harmonic transition-state theory on RPBE//rev-vdW-DF2 run on reaction cyclo[CH(SiI3)CHCHCHCH]* → cyclo[CH(SiI2)CHCHCHCH]* + I* on Si-terminated hexagonal MoSi2(10-11) finished: lg(k_fwd/s⁻¹) at 200 °C = 5.6, lg(k_fwd/s⁻¹) at 300 °C = 6.8, lg(k_fwd/s⁻¹) at 400 °C = 7.7, log10 γ at 300 °C, γ = reaction probability per gas-surface collision = -12.6
harmonic transition-state theory on r2SCAN+rVV10//rev-vdW-DF2 run on loss of one Cl atom from adsorbed AlH(CH3)2Cl to the Al/Rh-terminated RhAl(110) surface, leaving AlH(CH3)2* and Cl* (remark: the same calculation in rev-vdW-DF2 missed its lab check on barriers; a bond is so stretched that an adsorbate may be little more than its pieces; the barrier may be far too high, as the path may not begin at the reactant's lowest pose; only an estimate, as no saddle converged) finished: lg(k_fwd/s⁻¹) at 200 °C = 10.4, lg(k_fwd/s⁻¹) at 300 °C = 10.7, lg(k_fwd/s⁻¹) at 400 °C = 11.0, 300 °C reverse rate constant per site at unit coverages, log10(k/s⁻¹) = 10.3
harmonic transition-state theory on RPBE//rev-vdW-DF2 run on dissociation of adsorbed Al(C2H5)2I into Al(C2H5)2* and I* on Al-terminated Al3Ta(110) finished: lg(k_fwd/s⁻¹) at 200 °C = 9.4, lg(k_fwd/s⁻¹) at 300 °C = 9.9, lg(k_fwd/s⁻¹) at 400 °C = 10.2, 300 °C reverse rate constant per site at unit coverages, log10(k/s⁻¹) = 9.5, log10 γ at 300 °C, γ = reaction probability per gas-surface collision = -3.9
harmonic transition-state theory on rev-vdW-DF2 run on reaction TiCpNCl2* + H* → TiCpNCl* + HCl* on N/Ti-terminated TiN(100) (remark: this method missed its lab check on barriers; a lower minimum lies just before the saddle; probably too high; only an estimate, as no saddle converged; a reactant or product has no intact minimum) finished: log10(kf/s⁻¹) at 200 °C, per site at unit coverages = -7.7, log10(kf/s⁻¹) at 300 °C, per site at unit coverages = -3.6, log10(kf/s⁻¹) at 400 °C, per site at unit coverages = -0.8
harmonic transition-state theory on rev-vdW-DF2 run on elementary step NH2NH* + * → NH2* + NH* on Mo(110) (remark: this method missed its lab check on barriers) finished: lg(k_fwd/s⁻¹) at 200 °C = 9.7, lg(k_fwd/s⁻¹) at 300 °C = 10.4, lg(k_fwd/s⁻¹) at 400 °C = 11.0, 300 °C reverse rate constant per site at unit coverages, log10(k/s⁻¹) = -11.2
harmonic transition-state theory on rev-vdW-DF2 run on CH3CH2OH* → CH3CH2O* + H* on Ni(111) (remark: this method missed its lab check on barriers) finished: lg(k_fwd/s⁻¹) at 200 °C = 5.8, lg(k_fwd/s⁻¹) at 300 °C = 7.0, lg(k_fwd/s⁻¹) at 400 °C = 7.9, 300 °C reverse rate constant per site at unit coverages, log10(k/s⁻¹) = 1.6, log10 γ at 300 °C, γ = reaction probability per gas-surface collision = -3.9
harmonic transition-state theory on rev-vdW-DF2 run on reaction Al(Cp)* → Al* + (Cp)* on Al/Sc-terminated Al3Sc(111) (remark: this method missed its lab check on barriers) finished: lg(k_fwd/s⁻¹) at 200 °C = 8.3, lg(k_fwd/s⁻¹) at 300 °C = 8.9, lg(k_fwd/s⁻¹) at 400 °C = 9.3, 300 °C reverse rate constant per site at unit coverages, log10(k/s⁻¹) = 4.2, log10 γ at 300 °C, γ = reaction probability per gas-surface collision = 0.0
harmonic transition-state theory on r2SCAN+rVV10//rev-vdW-DF2 run on the reaction Ta((CH3)3CNH)(NH2)* → Ta((CH3)3CN)(NH2)* + H* on N-terminated ε-TaN(10-11) (remark: the same calculation in rev-vdW-DF2 missed its lab check on barriers; the barrier may be too low, as DFT didn't follow the whole path) finished: lg(k_fwd/s⁻¹) at 200 °C = 7.8, lg(k_fwd/s⁻¹) at 300 °C = 8.9, lg(k_fwd/s⁻¹) at 400 °C = 9.7, 300 °C reverse rate constant per site at unit coverages, log10(k/s⁻¹) = -3.2
harmonic transition-state theory on r2SCAN+rVV10//rev-vdW-DF2 run on SiF3* → SiF2* + F* on Ir(211) (remark: the same calculation in rev-vdW-DF2 missed its lab check on barriers) finished: lg(k_fwd/s⁻¹) at 200 °C = 2.1, lg(k_fwd/s⁻¹) at 300 °C = 3.8, lg(k_fwd/s⁻¹) at 400 °C = 5.1, 300 °C reverse rate constant per site at unit coverages, log10(k/s⁻¹) = 7.1
harmonic transition-state theory on rev-vdW-DF2 run on the reaction Co(CH3CH(CH2)NC(CH3)NCH(CH3)CH3)(iPr-amd)* → Co(iPr-amd)* + CH3CH(CH2)NC(CH3)NCH(CH3)CH3* on Co(0001), iPr-amd: N,N'-diisopropylacetamidinate (remark: this method missed its lab check on barriers; the barrier may be far too high, as the path may not begin at the reactant's lowest pose; no saddle was found on the path) finished: lg(k_fwd/s⁻¹) at 200 °C = 1.7, lg(k_fwd/s⁻¹) at 300 °C = 3.9, lg(k_fwd/s⁻¹) at 400 °C = 5.5, 300 °C reverse rate constant per site at unit coverages, log10(k/s⁻¹) = 1.1
harmonic transition-state theory on r2SCAN+rVV10//rev-vdW-DF2 run on reaction of adsorbed Mo(OH)N with adsorbed H to produce adsorbed MoN and H2O on the Mo/N-terminated (001) surface of β-Mo2N (remark: the same calculation in rev-vdW-DF2 missed its lab check on barriers; the program warned about an electronic state; the saddle is only one stage's, and another may be higher; DFT didn't follow the whole path) finished: log10(kf/s⁻¹) at 200 °C, per site at unit coverages = -14.4, log10(kf/s⁻¹) at 300 °C, per site at unit coverages = -9.5, log10(kf/s⁻¹) at 400 °C, per site at unit coverages = -6.1, 300 °C reverse rate constant per site at unit coverages, log10(k/s⁻¹) = 6.2
harmonic transition-state theory on rev-vdW-DF2 run on reaction IrCp(CO)2* → Ir(CO)2* + (Cp)* on Si-terminated IrSi(011) (axes b < a < c) (remark: this method missed its lab check on barriers) finished: lg(k_fwd/s⁻¹) at 200 °C = 12.9, lg(k_fwd/s⁻¹) at 300 °C = 13.0, lg(k_fwd/s⁻¹) at 400 °C = 13.1, 300 °C reverse rate constant per site at unit coverages, log10(k/s⁻¹) = 3.3, log10 γ at 300 °C, γ = reaction probability per gas-surface collision = 0.0